adsorbate-free W(110), Cl atom (in Cl2Ti; bonded to Ti, and to W of the surface; one of 2 alike) of the adsorbed product of the step TiCl3* → TiCl2* + Cl* (earlier: TiCl4 dissociates at its bond to Cl), surface coverage 0.88 nm⁻²
functional: r2SCAN ΔSCF on r2SCAN+rVV10 geometries
remark: its lab check passed, but had no case like this; the product may have lower forms
Cl 2p3/2 binding energy (referenced to the Fermi level, calibrated to one measured line): 198.90 eV

AlH3(N(CH3)3) adsorbed on Rh(111) precovered with 2.5 Me-amd per nm², 1.57 nm² cell, Me-amd: N,N'-dimethylacetamidinate
functional: rev-vdW-DF2
remark: this method missed its lab check on clean surfaces; it may split as it lands; the clean surface's cell may differ in width
adsorption energy penalty vs. the clean surface (positive = weaker binding): 0.84 eV

Al2Se2Te monolayer, α-In2Se3 structure, selenium-aluminum-selenium-aluminum-tellurium from the bottom, energy zero: polar form, fourfold metal down, structure: AbCaB, sixfold metals, middle anion centred, lattice of the polar form
functional: HSE06 on r2SCAN+rVV10 geometries
remark: not checked against measurements
ΔE_tot w.r.t. the polar polymorph: 493.48 meV per 5-atom cell

O-deficient site (V_O) with added F close to the a-Hf0.5Zr0.5O2/a-SiO2 interface, in the amorphous Hf0.5Zr0.5O2, 1.2 Å away from interface 1
functional: HISS
remark: one site in one model; shallow levels aren't counted
lowest-formation-energy charge state across the whole amorphous Hf0.5Zr0.5O2 band gap: 1 e

heavily doped BAs (F-43m) with 1.56% substitution of B by Mg ([Mg] = 5.7×10²⁰ cm⁻³), periodically doped with neutral impurities, r2SCAN cell parameters from before doping, excluding SOC
functional: r2SCAN
remark: not checked against measurements
E_VBM − E_F (pristine host, rigid bands, equal hole concentration): 0.252 eV
density of states at E_F with the host bands unperturbed and E_F shifted to give the same hole concentration: 3.5e+21 per eV per cm³

gas-phase dissociation Pt(MeCp)HMe2⁻ (rearranged) → PtHMe2⁻ + MeCp
functional: ωB97M-V//ωB97X-D3(BJ)
remark: not checked against measurements
dissociation energy at 0 K: 1.40 eV

amorphous-phase SnO2, one H2O molecule
functional: transition-state theory on r2SCAN+rVV10
remark: not checked against measurements; a learned potential made the glass; for the intact gas, which may also react with the glass; may be too low, as a cell with no path isn't counted; uncertain by an order of magnitude or more; a real film may be far more permeable; in some cells the barrier is only a lower bound for its path
decadic logarithm of the gas permeability coefficient in mol/(m s Pa), dilute gas at 200 °C, median from a single cell: -43.5
decadic logarithm of the gas permeability coefficient in mol/(m s Pa), dilute gas at 400 °C, median from a single cell: -35.5

the reaction NH2* + O* → NH* + OH* on Sc/Si-terminated ScSi(010) (axes c < a < b)
functional: rev-vdW-DF2
nitrogen-hydrogen distance in the activated complex (bond being broken): 1.46 Å
H-O bond length in the transition state (forming bond): 1.18 Å
abs(ν_imag) at the TS, rigid slab: 1175 cm⁻¹
net Bader charge of the adsorbate at the transition state: -1.92 e
E_ZPE(TS) − E_ZPE(IS): -0.16 eV

diamond-cubic germanium in No. 227, Hg_Ge, at the measured lattice, charge -1, spin 1/2, about Cs symmetry, nucleus: Ge with 3 Ge at 2.42 to 2.43 Å and 1 Hg at 2.50 Å, 4.13 Å from the atom with the most spin
functional: PBEsol on HSE06 geometries
remark: probably depends on the cell's size; sensitive to the k-mesh; rough, as it's sensitive to the k-mesh; the isotropic part lacks core polarization
isotropic ⁷³Ge hyperfine constant: 2.42 MHz
⁷³Ge dipolar hyperfine constant T (A∥ = a_iso + 2T): -0.32 MHz

clean Si(001)-2×1, band of the wag of SiH2 bonded to C and Ge (mixed with the rock of CH3 bonded to Si; Si-C stretch of CH3 bonded to Si; one mode per cell) at the reacting site after the step SiH3CH3(g) → SiH2CH3* + H* (at neighbouring atoms of two dimers in one row (bare Ge and bare Ge)), 2.4 nm² cell
functional: PBEsol
remark: the product may have lower forms
wave number (harmonic): 635 cm⁻¹

indium gallium zinc oxide, oxygen recoil atom, layered Ga/Zn-ordered structure (b < a < c), PKA bonded to 2 Ga and 2 Zn, 182-atom supercell at 0 K, recoil along [0.54 1 0.46], 52° from aiming at a bonded neighbour, passing 1.1 Å from the In atom 4.6 Å ahead, one trajectory after a 14.3 eV recoil
functional: r2SCAN molecular dynamics
remark: may be off, as a trajectory didn't conserve energy well; may depend on the k-points and the cell's size
potential energy relative to the perfect crystal at 28.82 fs: 9.55 eV
potential energy relative to the perfect crystal at 42.84 fs: 9.77 eV
potential energy relative to the perfect crystal at 62.3 fs: 9.62 eV
potential energy relative to the perfect crystal at 95.16 fs: 10.30 eV
potential energy relative to the perfect crystal at 140.16 fs: 10.39 eV
potential energy relative to the perfect crystal at 207.66 fs: 9.18 eV

Al diffusion along the coincidence interface of Rh(111) with O-terminated α-quartz SiO2(0001), coincidence-site match of 13:4 surface cells, θ = 13.9°, SiO2 strain -1.5%, -1.5%
functional: PBEsol
remark: the same calculation in r2SCAN missed its lab check; an idealized interface; metastable, as the host can rebuild around the defect
E_a along [-101], with any defect formation energy included: 2.39 eV
E_a along [1-21], with any defect formation energy included: 2.39 eV
minimum activation energy over directions, referenced to bulk diffusion: -1.42 eV
Q_gb − Q_v + E_seg (minimum over directions, E_seg < 0 for segregation): -3.89 eV

V_O + F near the interface of a-HfO2 on a-SiO2 (model 2), in the amorphous HfO2, 1.0 Å away from interface 1
functional: HISS
remark: one site in one model; shallow levels aren't counted
lowest-formation-energy charge state across the whole amorphous HfO2 band gap: 1 e

amorphous ternary oxide containing indium and zinc in a mole ratio of 5 to 1, O atom (bonded to 4 In; 3.42 Å from the defect) at an O vacancy holding two H (charge +2; as one H on metal and a hydroxyl; the missing O was bonded to 2 In and 1 Zn; nearest metals Zn at 1.8 Å, In at 2.2 Å, In at 2.5 Å, In at 3.4 Å and In at 3.4 Å)
functional: LAK on r2SCAN geometries
remark: such values missed their lab check; a learned potential made the glass; the sign means little, as η is near 1
C_Q(¹⁷O): 1.43 MHz

bare (110)-oriented GaP substrate, etch step *PH2 + *PH → *P + PH3(g) (PH3 forming from PH2 and a neighbouring PH; once the site has reacted with 3 HCl), supercell cross-section 1.25 nm²
functional: HSE06-D3(BJ)//r2SCAN+rVV10
remark: not checked against measurements; the initial surface may have a lower form; the product's form varies between like surfaces
E_a,rev (from adsorbed products): 0.64 eV

titanium monosilicide in No. 62, Pt_Ti
functional: r2SCAN
partial charge on platinum from Bader analysis: -1.06 e
atomic magnetic moment of platinum: 0 μ_B
trace of the relaxation volume tensor: 0.2 Å3
minimum Pt-Si distance: 2.48 Å
minimum Pt-Ti distance: 3.14 Å